Simulation summary

According to CCSD(T)//ωB97X-D3(BJ), gaseous AlH3(OMe2) (name: (dimethyl ether)trihydridoaluminium) (remark: not checked against measurements; the ion is at best metastable) has a VDE (anion optimizes to a loose complex of fragments) of 1.16 eV.
At the ωB97M-V//ωB97X-D3(BJ) level, gaseous RhCp(C2Me2)(CO) (name: (2-butyne)(carbonyl)(cyclopentadienyl)rhodium) (remark: not checked against measurements; spin-contaminated) shows a vertical detachment energy of the rearranged anion of 2.44 eV.
At the ωB97M-V//ωB97X-D3(BJ) level, gaseous PtCp(OH) (name: (cyclopentadienyl)(hydroxo)platinum) (remark: not checked against measurements; spin-contaminated) shows a vertical detachment energy of the rearranged anion of 2.35 eV.
According to ωB97M-V//ωB97X-D3(BJ), gaseous GeMe3Br (name: bromotrimethylgermane) (remark: not checked against measurements; the ion is at best metastable) has a VDE (anion optimizes to a loose complex of fragments) of 3.45 eV.